First-principles data

We ran r²SCAN on interstitial H near the interface of HfO2 on In-terminated InAs(001) (6.2 Å into the InAs from interface 1, the upper cation-terminated (001) face of InAs against HfO2, bonded to 1 As at charge +1, bonded to 1 In at charge -1) (remark: one site in one model; one charge is only metastable; the same calculation in HSE06 missed its lab check) and found that its transition level above valence band of InAs (+1/0) is 0.93 eV.
We ran HSE06 on an As vacancy near the interface of Al2O3 on In-terminated InAs(001) (2.0 Å into the InAs from interface 1, the upper cation-terminated (001) face of InAs against Al2O3, at a site bonded to 4 In) (remark: one site in one model; one charge is only metastable; includes a wider rearrangement of the stack; not converged with the cell's size; this method missed its lab check) and found that its transition level above valence band of InAs (-2/-3) is 1.13 eV, its transition level below conduction band of InAs (-2/-3) is -0.88 eV, its transition level above valence band of amorphous Al2O3 (-2/-3) is 3.47 eV and its transition level below conduction band of amorphous Al2O3 (-2/-3) is 1.96 eV.